DFT results

Calculations on Mo3NiRh4 in I4/mmm with DFT (r2SCAN) yield a C_abs/V of a small sphere in water (400–700 nm) of 6.8 μm²/μm³ and a C_abs/V of a small sphere in water (700–1350 nm) of 2.4 μm²/μm³.
Calculations on Y2IrAu in Fm-3m with DFT (r2SCAN) yield a C_abs/V of a small sphere in water (400–700 nm) of 22 μm²/μm³ and a C_abs/V of a small sphere in water (700–1350 nm) of 8.7 μm²/μm³.